Computed values

According to OFR2, Pd₈Mn (I4/mmm, no. 139) (ferromagnetic) has a magnetic moment per atom of 0.62 Bohr magnetons per atom.
According to PBEsol+SOC, VAu₃ (P6₃/mmc, no. 194) has a magnetic moment per atom of 0.00 Bohr magnetons per atom.
According to HSEsol, Ti5CrN6 (C2/m) (remark: not the ground state) has a magnetic moment per atom of 0.20 Bohr magnetons per atom.
According to DFT (PBEsol), Cr4InTe8 (F-43m) (spins parallel) has a magnetic moment per atom of 0.85 Bohr magnetons per atom.
According to vdW-DF-C09, Lu₄Sc₂IrO₁₂ (P1, no. 1) has a magnetic moment per atom of 0.16 Bohr magnetons per atom.
At the r2SCAN meta-GGA level, CoMgGe (P4/nmm, no. 129) (fixed CoGaGe cell) shows a magnetic moment per atom of 0.18 Bohr magnetons per atom.
According to DFT (PBEsol), NiO (R-3m) (+1.5% uniaxial strain along [1-100], other dimensions held) has a magnetic moment per atom of 0.00 Bohr magnetons per atom.
According to MS2, Fe₆GaSi (P6̄m2, no. 187) has a magnetic moment per atom of 1.60 Bohr magnetons per atom.
At the r2SCAN meta-GGA level, HfPdFeGa (I-4m2) (+1.2% shear strain between [001] and [110]) shows a magnetic moment per atom of 0.00 Bohr magnetons per atom.
According to r2SCAN meta-GGA, Mn₄Ir₃PtSn₄ (P4̄3m, no. 215) (noncoplanar tetrahedral spin state) has a magnetic moment per atom of 0.00 Bohr magnetons per atom.
At the BEEF-vdW level, Ir₂Pt₃Ni₂ (R3m, no. 160) shows a magnetic moment per atom of 0.14 Bohr magnetons per atom.
According to DFT (PBEsol), Co₃AgAu₃ (I4mm, no. 107) has a magnetic moment per atom of 0.73 Bohr magnetons per atom.
At the r2SCAN meta-GGA level, Sr₂NiO₄ (I4/mmm, no. 139) (AFM, alternating (101) planes) shows a magnetic moment per atom of 0.07 Bohr magnetons per atom.
According to HSE06 hybrid DFT, GdNiBi₂ (P4/nmm, no. 129) has a magnetic moment per atom of 1.76 Bohr magnetons per atom.
At the TPSS level, Co₃Ni (P6̄m2, no. 187) (external pressure of 4 GPa) shows a magnetic moment per atom of 1.39 Bohr magnetons per atom.
According to HSE06 hybrid DFT, Mn2Hf2CSi2 (I4/mmm) (spins alternating (001) planes) has a magnetic moment per atom of 0.00 Bohr magnetons per atom.